With HSE, we obtain for TiV3Co4Ge4 (Pm) an electronic density of states near the Fermi level (within about 0.4 eV) of 0.381 states/eV per atom.
With DFT-LDA, we obtain for C₁₂H₁₁Cl₃CoN₆ (P1̄) (under 3 GPa pressure) a maximum site-projected spin moment of 2.277 μ_B.
Calculations on Ga₃Y (Pm3̄m) with PET-OMAD-S (machine-learned potential) yield a lowest q = 0 optical phonon frequency ν_opt (minus sign if imaginary) of 86.33 cm^-1.
With r²SCAN+D3(BJ), we obtain for CHN5O3 (Cc) (-2.4% uniaxial strain along [001]) a computed VBM–CBM gap of 3.45 eV.
Calculations on CaAu4Sn (F-43m) with revTPSS yield an electronic density of states near the Fermi level (within about 0.2 eV) of 0.232 states/eV per atom.
Calculations on a nanosheet of cobalt(II) iodide (cell parameters taken from CdI₂) with HSE yield a computed VBM–CBM gap of 2.97 eV.
Calculations on In₂Bi₆N (Fm3̄m) with r²SCAN yield an enthalpy of formation of 0.45 eV per atom.
With EAM (force field), we obtain for AlPdNi₂ (P4/mmm) a mean atomic volume of 13.5 Å3/atom.
With SevenNet-0 (machine-learned potential), we obtain for In₅CuS₄Se₄ (P4̄2m) (remark: without LO-TO splitting) a top zone-centre optical mode of 296 cm^-1.
Calculations on ordered Ga₀.₅Al₁.₅NP (P3m1) with GGA-PBEsol yield an elastic modulus C44 of 42.69 GPa, a Poisson's ratio (Voigt–Reuss–Hill average) of 0.305, an empirical Vickers hardness estimate of 7.709 GPa, a speed of sound (longitudinal, polycrystalline) of 7.460 km/s, a S-wave velocity of the polycrystalline material of 3.950 km/s and a Debye temperature from elastic constants of 529.9 K.
Calculations on Na₂SiMoN₄ (I4̄) ((001) plane strained biaxially by +1.5%) with r²SCAN yield a computed VBM–CBM gap of 2.65 eV.
With GGA-PBEsol, we obtain for AlCr₈ (I4/mmm) (uniaxial strain ∥ [001]: +0.5%) a mean atomic volume of 11.5 Å3/atom.
Calculations on CoZnRbH₆ (P312) with SevenNet-0+D3(BJ) (machine-learned potential) (remark: doubtful: it relaxed to a cell whose proportions differ from the given one's by over 8%) yield a lowest q = 0 optical phonon frequency ν_opt (minus sign if imaginary) of 80.29 cm^-1.
With HSE06+D3, we obtain for carbon disulfide (P4₂/mnm) a computed direct band gap of 4.066 eV, an elastic modulus C11 of 2.93 GPa, an elastic modulus C12 of 3.18 GPa, an elastic modulus C13 of 3.00 GPa, an elastic modulus C33 of 5.44 GPa and an elastic modulus C44 of 1.16 GPa.
Calculations on Ni₄PtCo₂Fe (Pmmm) with GGA-PBEsol yield a net magnetic moment μ of 1.12 Bohr magnetons per atom.
Calculations on InCs₂H₅ (P4/mmm) (uniaxial strain ∥ [110]: +1%) with r²SCAN yield an average electron effective mass of 0.42 m_0.